Calculated properties

Si vacancy close to the SiO$_{2}$/strained Si$_{0.5}$Ge$_{0.5}$(001) interface (in-plane lattice constant of Si), 0.6 Å into the amorphous SiO2 from interface 1, at a site bonded to 1 Ge + 2 O + 1 Si by TASK (remark: one site in one model; its rebonding leaves an atom further out short of a bond; not converged with the cell's size; the same calculation in HSE06 missed its lab check) → U_eff (q = -1) 0.76 eV
Ga-on-As substitution close to the HfO$_{2}$/GaAs(110) heterointerface, 5.2 Å into the GaAs from interface 1, the upper (110) face of GaAs against HfO2, at a site bonded to 4 Ga by DFT-HSE06 (remark: one site in one model; this method missed its lab check) → U_eff (q = 0) 0.42 eV, U_eff (q = -1) 0.17 eV
O vacancy near the interface of nitrided SiO2 on 4H-SiC(11-20), 5.3 Å into the amorphous SiO2 from interface 1, at a site bonded to 2 Si by HISS (remark: one site in one model; the same calculation in HSE06 missed its lab check) → U_eff (q = +1) -0.88 eV
N on O's site in amorphous In-Ga-Zn oxide (In:Ga:Zn = 2:2:1), at an O site originally bonded to Ga at 1.86 Å, Ga at 1.92 Å, In at 2.17 Å by DFT-r2SCAN (remark: a learned potential made the glass; not checked against measurements, and a related check on crystals missed; a single hole may be bound too weakly; one site in one model) → effective electron correlation energy (U) -0.03 eV